Computed values

Q: What does PET-OMat-S (machine-learned potential) give for the (11-20) surface of In2PSb (P3m1) (4.4 Å film)?
A: The surface energy is 0.29 J/m².

Task: estimate the WC result for cubic Fe₃Si (110) (Fm3̄m, No. 225) (5.9 Å thick film) (remark: doubtful: it includes the strain energy of another functional's geometry).
Answer: surface energy 2.71 J/m²

Task: estimate the DFT (PBE) result for orthorhombic HfSnO₄ (010) (Cmmm, No. 65) (10.4 Å thick film).
Answer: surface energy 1.21 J/m²

Task: estimate the DFT-LDA result for the (100) surface plane of Z phase (NbCrN) (4.5 Å thick film) (remark: doubtful: it includes the strain energy of another functional's geometry).
Answer: surface energy 3.48 J/m²

Task: estimate the DFT (PBEsol) result for rhombohedral ordered PbS₀.₈Se₀.₂ (112̄0) (R3̄m, No. 166) (4.2 Å thick film).
Answer: surface energy 0.26 J/m²

Task: estimate the DFT (PBEsol) result for the (101) surface of Ca3Cu2O4Cl2 (I4/mmm) (11.5 Å film) (remark: doubtful: it includes the strain energy of another functional's geometry).
Answer: surface energy 1.05 J/m²

Task: estimate the PET-MAD-S 1.6 (machine-learned potential) result for trigonal AuCuSn₂ (101̄0) (P3̄m1, No. 164) (3.7 Å thick film).
Answer: surface energy 0.66 J/m²

Q: What does RPBE give for orthorhombic AuCuSn₈ (010) (C222, No. 21) (11.8 Å thick film)?
A: The surface energy is 0.30 J/m².

Task: estimate the DFT-LDA result for tetragonal AgAlTe₂ (110) (I4̄2d, No. 122) (6.6 Å thick film).
Answer: surface energy 0.39 J/m²

Task: estimate the DFT-LDA result for the (11-20) surface of CdMgTe2 (P3m1) (4.6 Å film).
Answer: surface energy 0.36 J/m²

Task: estimate the r2SCAN meta-GGA result for hexagonal TiIn (112̄0) (P6̄m2, No. 187) (9.3 Å thick film) (remark: doubtful: it includes the strain energy of another functional's geometry).
Answer: surface energy 1.06 J/m²

Task: estimate the r²SCAN+D3(BJ)-ATM result for orthorhombic Ru₂Pt (001) (Immm, No. 71) (4.1 Å thick film) (remark: doubtful: it includes the strain energy of another functional's geometry).
Answer: surface energy 3.40 J/m²